Calculated properties

formula & system & theory & remark & mean ICOHP of the intact back bonds to F, O before the modification (lifted surface Ti bonded to 1 F of the added atoms) [eV] & mean ICOHP of the intact back bonds to F, O after the modification (lifted surface Ti bonded to 1 F of the added atoms) [eV] \\
\hline
fluorinated anatase TiO2(101) (5.2 nm⁻² terminal F, 5.2 nm⁻² bridging F) after O→F exchange of 5.2 O nm⁻², 2 F per O & 1.16 nm² slab cell & r2SCAN+rVV10 & a rebuilt layer, which a real surface needn't reach; from a provisional projection & -4.02 & -3.68 \\